According to r2SCAN, Zr2SiO6 (space group I41/a) has an enthalpy of formation of -3.44 eV atom⁻¹.

At the G0W0 from r2SCAN (with r2SCAN's spin-orbit coupling added) level, K₄Ta₂Se₉ (space group P1, #1) shows a calculated Eg^dir (G0W0+SOC) of 3.12 eV and a calculated difference between the direct and fundamental band gaps (G0W0+SOC) of 0.11 eV.

According to HSE06, MgMnZn₄Sn₆Sb₃As₉ (space group P1, #1) has a calculated band gap of 0.49 eV.

At the r2SCAN level, MnBe₂P₂ (space group P4₂/nmc, #137) shows a bulk elastic modulus of 78 GPa.

According to r2SCAN, the (0001) surface of NbPd3 (space group P63/mmc) has an electron work function of 4.77 eV.

According to r2SCAN+rVV10, K₅LiIn₂NHS₅ (space group P1, #1) has a density ρ of 2.65 g/cc, a formation energy ΔEcp relative to the most competing phases of 71 meV/atom and an atomization energy per atom of 3.32 eV atom⁻¹.

At the r2SCAN+rVV10 level, the (11-20) surface of SnGe8 (space group P-3) shows an E_surf of 1.20 J/m2.

At the r2SCAN+rVV10 level, Bi3O4Cl (space group P2/c) shows an enthalpy of formation of -1.41 eV atom⁻¹.

According to full matrix elements in PBEsol, on HSE06's bands, In2TeS2 (space group I41md) (carriers: electrons) has a μe from full e–ph matrix elements of 210 cm2/V·s.

At the r2SCAN level, the (100) surface of Ba2LaReO6 (space group P21) shows a non-dissociative H₂ adsorption energy with the r2SCAN functional of -0.13 eV.

According to r2SCAN+rVV10, C15 LaRu₂ (space group Fd3̄m, #227) (remark: the magnetic order is undecided) has a largest atom-resolved magnetic moment of 0.18 Bohr magnetons, a saturation magnetization of 0.07 T, an unsigned degree of spin polarisation at EF of 43 % and an energy of the lowest non-ferromagnetic order relative to the ferromagnetic state of 0.3 meV per magnetic atom.

According to r2SCAN, Co₂NiBeSi₄ (space group R3̄m, #166) has a cell volume per atom of 11.6 Å^3/atom.

According to r2SCAN, Pd₂₀Rh₄Te₁₅ (space group P1, #1) (spin-restricted) has a calculated band gap of 0.00 eV.

According to r2SCAN+rVV10, Cu₂MgGeTe₄ (space group I4̄2m, #121) has a calculated band gap of 0.36 eV.

According to r2SCAN+rVV10, NaSb₂Te₄ (space group R3̄m, #166) has a bulk elastic modulus of 32 GPa.

At the r2SCAN+rVV10 level, W₃TeF₁₆ (space group P1, #1) (spin-restricted) shows an enthalpy of formation of -2.69 eV atom⁻¹.

According to LDA, a (111) slab of ZrNi₄Ge₂ (space group P4₂/mnm, #136) (spin-restricted) has an electron work function of 4.56 eV.

At the r2SCAN level, a (201̄) slab of Fe₃Al₈ (space group C2/c, #15) shows an electron work function of 4.31 eV.

According to r2SCAN, SrLuCuS₃ (space group Cmcm, #63) has a bulk elastic modulus of 63 GPa.

According to r2SCAN, a (202̄3) slab of ScWC₂ (space group P6₃/mmc, #194) has an E_surf of 2.37 J/m2.

At the r2SCAN+rVV10 level, KMo3Si6N12 (space group P-62m) shows a G of 44 GPa and a Young modulus of 111 GPa.

At the r2SCAN+rVV10 level, Nb₃MoTe₂ (space group P4mm, #99) shows a magnetization M of 0.00 μ_B/atom.

According to r2SCAN, a (202̄1) slab of Li₂InTe₂ (space group P3̄m1, #164) has an E_surf of 0.22 J/m2.

According to r2SCAN, YAlSb (space group P4/nmm, #129) has a calculated band gap of 0.00 eV.

According to r2SCAN, IrZn (space group P6̄m2, #187) (spin-restricted) has a density ρ of 15.45 g/cc, an atomization energy per atom of 4.49 eV atom⁻¹ and a Fermi-level density of states of 0.373 per eV per atom.

At the r2SCAN level, a (101̄1) slab of SrSi₄O₉ (space group P321, #150) (remark: may be polar) shows an E_surf of 1.39 J/m2.

According to r2SCAN+rVV10, a (0001) slab of CsPt₂Te₃ (space group P3̄m1, #164) has an ionization potential of 3.35 eV.

At the r2SCAN+U level, Ag₈Mn₇ThF₄₈ (space group P1̄, #2) shows a magnetization M of 0.20 μ_B/atom.

According to r2SCAN+U, scheelite-type PuGeO₄ has an enthalpy of formation of -2.73 eV atom⁻¹.

According to r2SCAN, magnesium hafnate (space group Pna2₁, #33) has a density ρ of 7.58 g/cc, a formation energy ΔEcp relative to the most competing phases of 73 meV/atom and an atomization energy per atom of 6.72 eV atom⁻¹.

At the a learned potential (on structures that it relaxed and DFT didn't) level, Ca₆HfO₈ (space group Fm3̄m, #225) (ion: Cu, by: interstitial, directions: 1) shows a MLFF-predicted migration energy Em of Cu_i along the easiest route of 3.70 eV.

At the r2SCAN level, Y₄C₇ (space group P2₁/c, #14) shows a bulk elastic modulus of 118 GPa.